Calculated properties

Q: What does DFT-r2SCAN give for Zn2Ga2S5 in P1?
A: The energy of formation is -0.9 eV/atom.

Q: What does DFT-HSE06 give for AlTaN2 in P63/mmc?
A: The energy of formation is -1.3 eV/atom.

Task: estimate the DFT-r2SCAN result for CuZr16CN14 in P3m1 (NM calculation).
Answer: energy of formation -1.7 eV/atom

Task: estimate the DFT-r2SCAN result for Mo3SiB2 in I-4m2.
Answer: energy of formation -0.5 eV/atom